Simulation summary

formula  symmetry  system  theory  remark  longitudinal sound speed in the polycrystalline material [km s⁻¹]  speed of sound (shear waves, polycrystal) [km s⁻¹]  Θ_D (elastic) [K]
Ni₂CuAl₄  I4/mmm, #139  -  r²SCAN  doubtful  6.455  3.632  507.5
TaMo₁₅  Pm3̄m, #221  -  EAM (force field)  -  6.262  3.350  444.6
LaAu  R3̄m, #166  -  r²SCAN  -  2.820  1.090  118.6
TaIrCu₄  F4̄3m, #216  -  HSE  -  4.991  2.578  368.5
HfCoNi₄  F4̄3m, #216  -  PET-OMat-S (machine-learned potential)  -  5.361  2.908  417.3
RhGa₂  Fm3̄m, #225  -  PET-OMat-S (machine-learned potential)  -  3.986  1.216  159.4
NaBaHgBi  F4̄3m, #216  -  PET-OMAD-S (machine-learned potential)  -  2.383  1.264  132.2
UPt₄Ag  F4̄3m, #216  -  GGA-PBEsol  -  4.464  2.380  307.0
CrTa₄NbSi₆  P2/m, #10  -  r²SCAN  -  5.093  2.651  345.6
WCu7  Fm-3m  on the lattice of WRh7  PET-OMat-S (machine-learned potential)  -  3.630  1.709  236.3
MnNiZn2  I4/mmm  at 3 GPa  r²SCAN  -  5.062  2.550  367.4
PdAu₄Ag  F4̄3m, #216  -  EAM (force field)  -  3.387  1.420  184.1